Simulation summary

In4NP2As (#8); r2SCAN meta-GGA; cell volume per atom 23.4 Å3/atom
LaNiSb2 (P4/nmm); DFT (PBEsol); cell volume per atom 23.6 Å3/atom
ordered Mg0.4Cd0.2Zn0.4Te (#119); OFR2; cell volume per atom 31.0 Å3/atom
TaVSn2 (I4mm), at 2 GPa; HISS; cell volume per atom 20.1 Å3/atom
AuPtY2 (#38); DFT (PBEsol); cell volume per atom 22.3 Å3/atom
Ti3Rh3Ni2B (P-62m); r2SCAN meta-GGA; cell volume per atom 12.6 Å3/atom
NbF2Cl2 (#13), at 4.5 GPa; optPBE-vdW; cell volume per atom 17.8 Å3/atom
Na2SiP2 (#72); MACE-MPA-0 (machine-learned potential); cell volume per atom 22.1 Å3/atom